rutile TiO2 (P42/mnm), H interstitial, charge 0, spin 1/2, about C1 symmetry, nucleus: Ti with 6 O at 1.97 to 2.12 Å, with the most spin
functional: HSE
remark: not checked against measurements
quadrupole coupling constant eQV_zz/h for titanium-47: 29.5 MHz
ηQ: 0.31

tetragonal SrTiO3 (I4/mcm), Cu on Ti's site, charge -1, spin 1, about C1 symmetry, nucleus: Ti with 6 O at 1.87 to 2.04 Å, 3.85 Å from the atom with the most spin, mean of 3 alike
functional: HSE
remark: not checked against measurements; some of the distortion may be the host's own
quadrupole coupling constant eQV_zz/h for titanium-47: 3.36 MHz
ηQ: 0.31